Simulation summary

Within RPBE-D3(0) on r2SCAN+rVV10 geometries, one H2 molecule on free-standing graphene with a single C vacancy (dissociated and chemisorbed) (remark: one such state, which may not be the lowest) is found to have a net spin magnetic moment μs of 2 Bohr magnetons.
Within HSE, interstitial H near the interface of GeO2 on Ge(001) (0.8 Å into the amorphous GeO2 from interface 1, bonded to 1 O at charge +1, bonded to 1 O at charge -1) (remark: one site in one model) is found to have a total spin magnetisation in charge state +1 of 0.00 Bohr magnetons, a shortest interatomic distance from the H atom to a bonded neighbour, O, charge state +1 of 1.014 angstrom and an IAO charge on the hydrogen atom (q = +1) of 0.38 e.
Within HSE, an Ga3≡N• dangling bond near the Al2SiO5/GaN(0001) interface (in the GaN, 1.2 Å away from interface 2 with Al2SiO5, nitrogen face (000-1)) (remark: one site in one model) is found to have a total spin magnetisation in charge state -1 of 0.00 Bohr magnetons, a shortest interatomic distance from the N atom to a bonded neighbour, Ga, charge state -1 of 1.851 angstrom and an IAO charge on the nitrogen atom (q = -1) of -0.92 e.
Within HSE, Br adatom on free-standing monolayer h-BN (remark: such sites, shapes and spins missed their lab check) is found to have a M_tot (spin only, q = +1) of 0.0 Bohr magnetons, a dNN(Br–N), q = +1 of 1.95 angstrom, a q_Bader(Br), charge state +1 of 0.25 e, a M_tot (spin only, q = 0) of 1 Bohr magnetons, a dNN(Br–N), q = 0 of 2.73 angstrom and a q_Bader(Br), charge state 0 of -0.18 e.
missing O atom near the interface of amorphous ZrO2 with amorphous Al2O3 (distance to interface 2 = 5.2 Å, in a-Al2O3, Al coordination number 3) was studied in HSE (remark: one site in one model), where its total spin magnetisation in charge state +2 equals 0.00 Bohr magnetons and its nearest Al–Al spacing across the vacancy for q = +2 equals 3.37 angstrom.
freestanding 2H-WTe2 monolayer with one W vacancy was studied in HSE (remark: such sites, shapes and spins missed their lab check), where its M_tot (spin only, q = 0) equals 4 Bohr magnetons and its M_tot (spin only, q = -1) equals 5 Bohr magnetons.
one B atom on ML h-BN (freestanding, no defects) (landing-site geometry) was studied in rev-vdW-DF2 on r2SCAN+rVV10 geometries, where its net spin magnetic moment μs equals 1 Bohr magnetons.
A Si dangling bond (backed by three Si, a centre of the Pb family) near the interface of nitrided SiO2 on Si(001) (1.0 Å into the Si from interface 1) was studied in HSE (remark: one site in one model), where its total spin magnetisation in charge state +1 equals 0.00 Bohr magnetons, its shortest interatomic distance from the Si atom to a bonded neighbor, Si, charge state +1 equals 2.312 angstrom and its IAO charge on the silicon atom (q = +1) equals 0.22 e.
O vacancy decorated with 2 H atoms near the amorphous HfO2/amorphous InGaZnO4 interface (5.7 Å from interface 1 on the amorphous HfO2 side) was studied in HSE (remark: one site in one model; the passivant doesn't stay bonded at the defect), where its total spin magnetisation in charge state +4 equals 0.00 Bohr magnetons.
a complex of a Zn vacancy and added H near the a-HfO2/a-InGaZn4O7 heterointerface (2.2 Å from interface 1 on the amorphous InGaZn4O7 side) was studied in HSE (remark: one site in one model; the passivant doesn't stay bonded at the defect; the defect moves or rebonds away from this site), where its total spin magnetisation in charge state +1 equals 0.00 Bohr magnetons, its shortest interatomic distance from the H atom to a bonded neighbour, O, charge state +1 equals 0.973 angstrom and its IAO charge on the hydrogen atom (q = +1) equals 0.37 e.
Within HSE, substrate-free 1L 2H-MoTe2 with one S adatom (remark: may be a broken-symmetry spin state; such sites, shapes and spins missed their lab check) is found to have a M_tot (spin only, q = -1) of 1 Bohr magnetons.
a vacant N site near the interface of Si3N4 on both polar faces of Al0.25Ga0.75N (Al0.25Ga0.75N side of interface 2, the N-face (000-1) of Al0.25Ga0.75N facing Si3N4, 5.8 Å in, 2 Al and 2 Ga neighbours) was studied in HSE (remark: one site in one model), where its total spin magnetisation in charge state 0 equals 1 Bohr magnetons, its minimum cross-vacancy Al-Ga distance, q = 0 equals 2.89 angstrom and its largest atomic Hirshfeld spin population, on Ga, charge state 0 equals 0.22 Bohr magnetons.
Within HSE, an N vacancy near the interface of pseudomorphic Al0.25Ga0.75N on GaN(0001) (1.0 Å into the Al0.25Ga0.75N from interface 1, the Ga face, (0001), of GaN against Al0.25Ga0.75N, at a site bonded to 4 Ga) (remark: one site in one model) is found to have a total spin magnetisation in charge state +2 of 1 Bohr magnetons, a nearest Ga–Ga spacing across the vacancy for q = +2 of 3.51 angstrom and a largest atomic Hirshfeld spin population, on Ga, charge state +2 of 0.14 Bohr magnetons.
nitrogen vacancy near the Si4O5N2/Si(001) interface (distance to interface 1 = 4.1 Å, in a-Si4O5N2, Si coordination number 3) was studied in HSE (remark: one site in one model), where its total spin magnetisation in charge state 0 equals 1 Bohr magnetons, its nearest Si–Si spacing across the vacancy for q = 0 equals 2.54 angstrom and its largest atomic Hirshfeld spin population, on Si, charge state 0 equals 0.66 Bohr magnetons.
Within HSE, an O vacancy decorated with NH near the interface of amorphous SiO2 on amorphous InGaZnO4 (0.8 Å from interface 1 on the amorphous InGaZnO4 side) (remark: one site in one model) is found to have a total spin magnetisation in charge state +2 of 0.00 Bohr magnetons.
Within HSE, a Ge dangling bond (backed by two Si and one Ge) with added H near the interface of SiO2 on relaxed Si0.5Ge0.5(001) (in the Si0.5Ge0.5, 0.9 Å away from interface 1) (remark: one site in one model) is found to have a total spin magnetisation in charge state 0 of 0.00 Bohr magnetons.
substitutional defect B_S in an unsupported 2H-MoS2 sheet one monolayer thick was studied in HSE (remark: such sites, shapes and spins missed their lab check), where its M_tot (spin only, q = +1) equals 0.0 Bohr magnetons, its dNN(B–Mo), q = +1 equals 2.04 angstrom, its q_Bader(B), charge state +1 equals -0.26 e, its M_tot (spin only, q = 0) equals 1 Bohr magnetons, its dNN(B–Mo), q = 0 equals 2.06 angstrom and its q_Bader(B), charge state 0 equals -0.27 e.
interstitial C near SiO2 on the (0001) and (000-1) faces of 4H-SiC (0.7 Å into the 4H-SiC from interface 2, the C face, (000-1), of 4H-SiC against SiO2, bonded to 1 C + 3 Si at charge +2, bonded to 1 C + 1 H + 2 Si at charge -2) was studied in HSE (remark: one site in one model), where its total spin magnetisation in charge state +2 equals 0.00 Bohr magnetons, its shortest interatomic distance from the C atom to a bonded neighbor, C, charge state +2 equals 1.379 angstrom and its IAO charge on the carbon atom (q = +2) equals -0.71 e.
Within HSE, intralayer interstitial C in free-standing monolayer HfS2 (1T phase) (remark: the same atoms are lower as another defect; such sites, shapes and spins missed their lab check) is found to have a M_tot (spin only, q = +2) of 0.0 Bohr magnetons, a dNN(C–S), q = +2 of 1.81 angstrom, a q_Bader(C), charge state +2 of -0.56 e, a M_tot (spin only, q = +1) of 1 Bohr magnetons, a dNN(C–S), q = +1 of 1.71 angstrom and a q_Bader(C), charge state +1 of -0.92 e.
Within r2SCAN+rVV10, one He atom on free-standing monolayer 1H-WS2 with two S vacancies, one in each face and as close as they can be (noncovalently adsorbed) is found to have a net spin magnetic moment μs of 0.00 Bohr magnetons.
Within HSE, a Si dangling bond (backed by two Ge and one O) with Sb in place of the Si near the interface of HfO2/SiO2 on Si0.75Ge0.25(001) strained to Si (d = 0.4 Å from interface 4 into Si0.75Ge0.25, lower Si0.75Ge0.25(001)/SiO2 interface) (remark: one site in one model) is found to have a total spin magnetisation in charge state 0 of 0.00 Bohr magnetons, a shortest interatomic distance from the Sb atom to a bonded neighbour, O, charge state 0 of 1.964 angstrom and an IAO charge on the antimony atom (q = 0) of 0.64 e.
Within HSE, a Ga vacancy near the interface of Al2O3 on GaN(0001) (4.2 Å deep in GaN from interface 2, the N-polar (000-1) face of GaN in contact with Al2O3, 4-fold N coordinated) (remark: one site in one model; a broken-symmetry spin state) is found to have a total spin magnetisation in charge state +1 of 0.00 Bohr magnetons, a nearest N–N spacing across the vacancy for q = +1 of 3.55 angstrom and a largest atomic Hirshfeld spin population, on N, charge state +1 of 0.76 Bohr magnetons.
H interstitial near the interfaces of Hf0.5Zr0.5O2 on SiO2 on Si(001) (1.0 Å deep in the Si from interface 1, upper Si(001) surface facing SiO2, bonds to 2 Si at charge +1 vs. 1 Si at charge -1) was studied in HSE (remark: one site in one model; its depth differs with its charge), where its total spin magnetisation in charge state -1 equals 0.00 Bohr magnetons, its shortest interatomic distance from the H atom to a bonded neighbour, Si, charge state -1 equals 1.449 angstrom and its IAO charge on the hydrogen atom (q = -1) equals -0.18 e.
an O vacancy plus added H and F near the interface between amorphous Al2O3 and the amorphous InGaZnO4 beneath it (2.4 Å from interface 1 on the amorphous InGaZnO4 side) was studied in HSE (remark: one site in one model), where its total spin magnetisation in charge state 0 equals 0.00 Bohr magnetons.